We ran r2SCAN+rVV10 on the tetragonal P42/nmc phase of ZrO2 with Y (12.5% of cation sites) and Ge (6.25% of cation sites), charge-balanced by vacancies on 3.12% of the O sublattice (zero stress, one Zr26Y4Ge2O62 special quasirandom structure (SQS)) (remark: this method missed its lab check; the polar phase is strongly distorted) and found that its energy relative to the polar Pca21 phase is -53.3 meV per formula unit.
When Al/V co-doped tetragonal HfO2 (P42/nmc) with 9.38% Al and 9.38% V on the cation sites (zero stress, one Hf26Al3V3O64 special quasirandom structure (SQS)) is calculated with r2SCAN+rVV10 (remark: this method missed its lab check; the tetragonal cell is distorted, and is tetragonal only on average), the energy relative to the polar Pca21 phase is -38.4 meV per formula unit.